{"formula": "Li2CdSnS3Se", "sg": "Cm, monoclinic", "xc": "r2SCAN", "remark": "without LO-TO splitting", "top zone-centre optical mode [1/cm]": 370}
{"formula": "SrCu2S2", "sg": "I4/mmm", "xc": "optPBE-vdW", "remark": "without LO-TO splitting", "top zone-centre optical mode [1/cm]": 286}
{"formula": "BaIrTe", "sg": "P-6m2", "xc": "PBEsol", "remark": "without LO-TO splitting", "top zone-centre optical mode [1/cm]": 190}
{"formula": "RbO2Cl", "sg": "Cmcm, orthorhombic", "case": "-0.5% biaxial strain in the (001) plane", "xc": "r2SCAN+D4", "remark": "without LO-TO splitting", "top zone-centre optical mode [1/cm]": 831}